Within r2SCAN, rhombohedral Ca$_3$MgTcO$_6$ [#167] is found to have a shear modulus of 67 GPa and a Young's modulus of 170 GPa.

Within r²SCAN+rVV10, LiSrAs [Pnma] is found to have a shear modulus of 31 GPa and a Young's modulus of 76 GPa.

Within r2SCAN, monoclinic Mn$_3$Ga$_2$Al$_2$ [#12] is found to have a shear modulus of 71 GPa and a Young's modulus of 172 GPa.

MnZrF8 [Cmmm] was studied in r2SCAN, where its shear modulus equals 44 GPa and its Young's modulus equals 105 GPa.

Within r2SCAN, Nb2V5CrBeB4 [P4/mcc] is found to have a shear modulus of 170 GPa and a Young's modulus of 411 GPa.

rhombohedral MgCrP [#166] was studied in r2SCAN, where its shear modulus equals 32 GPa and its Young's modulus equals 84 GPa.

Within r²SCAN+rVV10, orthorhombic vanadium pentoxide (V$_2$O$_5$) [#62] is found to have a shear modulus of 36 GPa and a Young's modulus of 88 GPa.

orthorhombic Hf$_2$Ni$_3$Cu$_4$Cd$_2$Zn [#36] was studied in r²SCAN+rVV10, where its shear modulus equals 67.8 GPa and its Young's modulus equals 178 GPa.